Computed values

Ba4GaTaO8 (Cmmm) by HSE → calculated smallest direct gap 4.863 eV, median energy of the optical transitions 10.23 eV
YBrClI (P-1) by HSE → calculated smallest direct gap 3.576 eV
MgLa2SiSe6 (R-3) by sX-LDA → calculated smallest direct gap 0.860 eV
pyrite-type GeN2 (Pa-3), -3% uniaxial strain along [111], other dimensions held by GW (G₀W₀@r2SCAN) → calculated smallest direct gap 5.055 eV, median energy of the optical transitions 10.65 eV